First-principles data

compound, symmetry, theory, average distance from the Ge site to the atoms in its nearest-neighbour shell [Å]
BGeMn, "P2₁/m, #11", r2SCAN meta-GGA, 2.131
tantalum digermanide, "C2/m, #12", r2SCAN meta-GGA, 2.755